α-cristobalite SiO2(101) with 4.9 single silanols per nm², Hf atom (in C4H15HfN2O3Si; bonded to 3 O and N, and to 2 O of the surface) of the adsorbed product of the step Hf-O-H* + SiH(NMe2)3 → Hf-O-SiH(NMe2)2* + HNMe2 (earlier: HfCl4 binds at O-H and loses Cl as HCl, then H2O replaces the grafted group's Cl with OH, releasing HCl (three times)), coverage 0.61 per nm² | HSE06 ΔSCF on r²SCAN+rVV10 geometries (remark: its lab check passed, but had no case like this; its calibration, in a metal, may not carry over; the product may have lower forms; less sure for a transition metal in a compound) | core-level Hf 4f7/2 binding energy (from the vacuum level of the adsorbate-free surface, calibrated to one measured line) 22.57 eV
bare monoclinic HfO2(-111), surface Hf atom (bonded to 6 O, and to F of the adsorbate; 0.8 Å below the adsorbate-free surface's top heavy atom) beside the adsorbed product of the step MoF6 → MoF5* + F*, coverage 0.76 per nm² | r²SCAN ΔSCF on r²SCAN+rVV10 geometries (remark: its lab check passed, but had no case like this; its calibration, in a metal, may not carry over; the product may have lower forms; less sure for a transition metal in a compound) | core-level Hf 4f7/2 binding energy (from the vacuum level of the adsorbate-free surface, calibrated to one measured line) 21.70 eV